First-principles data

Compound  Symmetry  Case  Method  Remark  Result
amorphous In-Ga-Zn oxide (In:Ga:Zn = 1:1:2)  -  Ga atom (bonded to 4 O at 1.81 to 1.86 Å), defect-free, quenched sample 8  r2SCAN with semicore states  such values missed their lab check; a learned potential made the glass  nuclear quadrupole coupling constant C_Q of ⁷¹Ga 11.1 MHz
decomposition of surface-bound SiH2 to surface-bound SiH and hydrogen adatom on Rh(100)  -  -  harmonic transition-state theory on optB88-vdW//rev-vdW-DF2  the same calculation in rev-vdW-DF2 missed its lab check on barriers; no saddle, as the path falls straight to the products; a reactant or product has no intact minimum  lg(k_rev/s⁻¹) at 300 °C, site-normalised, unit coverages -0.2
near-interface Si vacancy at nitrided SiO2 on the polar faces of 4H-SiC  -  3.8 Å into the 4H-SiC from interface 2, the C face, (000-1), of 4H-SiC against nitrided SiO2, at a site bonded to 4 C  hybrid DFT (HSE06)  one site in one model; the defect moves or rebonds away from this site; its rebonding leaves an atom further out short of a bond; this method missed its lab check  Fermi contact term of the C-13 hyperfine interaction on the highest-spin-density atom, charge state +1 123.3 MHz
MFM capacitor at V = 0 (film: Pca21 ZrO2 (001), both electrodes: Al (111))  -  sharp-interface monodomain model, 8 cation planes, fcc Al strained to the film's in-plane cell, cubic fluorite reference for P  LDA on r2SCAN+rVV10 geometries  the same calculation in r2SCAN+rVV10 missed its lab check; the electrode is strained by up to 6.5%; includes any change in the interface's bonding  electron barrier change ΔΦn upon polarization switching (away from the electrode minus toward it) -0.25 eV
α-gallium oxide  R-3c, #167  beryllium atom occupying a gallium lattice site  G0W0 from r2SCAN + r2SCAN relaxation energies  may be too deep; the host's gap may be too narrow; the carriers probably lie mostly on the host's atoms; not converged with the cell's size; not checked against measurements  transition level ε(+2/+1) measured from the VBM 0.57 eV; transition level ε(+1/−1) measured from the VBM 1.30 eV
reaction Ni(Me-amd)2(g) + 4 Zn(C2H5)2(g) → Ni(s) + 4 Zn(g) + 10 C2H4(g) + 4 HCN(g) + 7 H2(g)  -  Me-amd: N,N'-dimethylacetamidinate  rev-vdW-DF2  this method missed its lab check, putting depositions too far uphill  ΔE_elec of reaction 15.38 eV; Gibbs reaction energy at 200 °C, all gases at 1 bar each 0.54 eV; Gibbs reaction energy at 300 °C, all gases at 1 bar each -2.09 eV; Gibbs reaction energy at 400 °C, all gases at 1 bar each -4.72 eV
wurtzite gallium nitride  -  arsenic atom occupying a nitrogen lattice site neighboring a calcium atom occupying a gallium lattice site, charge 0, spin 1/2, about C3v symmetry, nucleus: N with 3 Ga at 1.88 to 1.91 Å and 1 Ca at 2.19 Å, 3.52 Å from the atom with the most spin, mean of 3 alike  r2SCAN on HSE06 geometries  in a test radical the isotropic part was over 25% off the all-electron value  ¹⁴N isotropic hyperfine coupling constant 2.02 MHz; axial part b of the ¹⁴N hyperfine interaction (A∥ = a_iso + 2b) 1.36 MHz
monoclinic ZrO2  P21/c  Nb on Zr's site next to interstitial O, in its lowest form at each charge  hybrid DFT (HSE06)  not checked against measurements  transition level ε(−1/−2) measured from the VBM 4.25 eV; pressure coefficient of ε(-1/-2) − EV 15 meV/GPa; rate of change with pressure of EC − ET for the (-1/-2) level -19 meV/GPa
clean (1-102) face of Al2O3 in the alpha phase  -  C atom (bonded to 2 C and N) of intact adsorbed aniline, surface coverage 0.82 nm⁻²  r2SCAN on r2SCAN+rVV10 geometries  -  ground-state Bader charge of C 0.36 e; Bader charge of C with the core hole (hole charge included) -0.86 e; number of electrons gained by the adsorbate on core-hole formation from Bader analysis, which overestimates the charge transfer 0.13
clean anatase TiO2(101) surface  -  F atom (in C4F6; bonded to C, and to Ti of the surface; F-C 1.32 Å, F-surface Ti 2.55 Å) of reacted hexafluorobutadiene (rearranged), surface coverage 0.86 nm⁻²  HSE06 ΔSCF on r2SCAN+rVV10 geometries  its lab check passed, but had no case like this; other products may be lower  F 1s BE (vs. E_vac of the adsorbate-free surface, one-point calibration to experiment) 694.43 eV
gas-phase DEA e⁻ + Mo(CO)(NH3) → [Mo(NH3)]⁻ (loosely held together) + CO  -  -  ωB97M-V//ωB97X-D3(BJ)  not checked against measurements  thermodynamic threshold (T = 0 K) 0.58 eV
shorted parallel-plate capacitor made of (0001)-oriented WZ Al0.67Sc0.33N and (111)-oriented, titanium-terminated TiN electrodes  -  8 cation planes thick, zigzag ordering of the rarer cation, rock-salt TiN electrode strained to the film, abrupt single-domain, Pt substituted for all metal of the first electrode plane at the top interface, P oriented toward the top interface  TASK on r2SCAN+rVV10 geometries  the same calculation in HSE06 missed its lab check; the electrode is strained by up to 5.6%; an electrode reconstructed  Φn (P pointing away from the interface) 0.95 eV; φBn at the interface where P points from the film into the electrode 2.79 eV; Schottky barrier for holes ΦBp (P away from the contact) 3.06 eV; Schottky barrier for holes ΦBp (P toward the contact) 1.22 eV
amorphous 4:1:1 indium-gallium-zinc oxide  -  In atom (bonded to 4 O; 3.02 Å from the defect) at interstitial H (charge +1; as a hydroxyl; nearest metals In at 2.5 Å, Zn at 2.5 Å, In at 2.6 Å, In at 2.8 Å and In at 3.0 Å)  HSE06 on r2SCAN geometries  such values missed their lab check, which had only other elements; a learned potential made the glass; the sign means little, as η is near 1  C_Q (e²qQ/h) of ¹¹⁵In -195 MHz
cubic yttrium oxide  Ia-3, #206  hafnium atom occupying an yttrium lattice site neighboring the yttrium vacancy, charge -1, spin 1/2, on the Y site with 6 O at a mean 2.28 Å and the Y site with 6 O at a mean 2.28 Å, about C1 symmetry, nucleus: O with 4 Y at 2.26 to 2.33 Å, 2.79 Å from the atom with the most spin  hybrid DFT (HSE06)  this charge is never the stable one  integrated p spin density inside the atomic PAW sphere 0.037 electrons
*CHCHCHCHCHC → *CCHCHCHCHC + *H on the Al/Ru-terminated RuAl(110) facet  -  -  harmonic transition-state theory on r2SCAN+rVV10//rev-vdW-DF2  the same calculation in rev-vdW-DF2 missed its lab check on barriers; the slab's lower magnetic state isn't used  base-10 logarithm of the forward reaction rate constant in s⁻¹ at 200 °C 10.9; base-10 logarithm of the forward reaction rate constant in s⁻¹ at 300 °C 11.4; base-10 logarithm of the forward reaction rate constant in s⁻¹ at 400 °C 11.8; lg(k_rev/s⁻¹) at 300 °C, site-normalised, unit coverages 6.1
step MoOCl3* + Si* → MoOCl2* + SiCl* on Mo(110) with a preadsorbed Si coverage of 10.7 nm⁻²  -  A = 1.12 nm²  rev-vdW-DF2  this method missed its lab check on clean surfaces' barriers; the surface itself rearranges; an adsorbed state may be short-lived  reaction barrier referenced to the separately adsorbed reactants 0.33 eV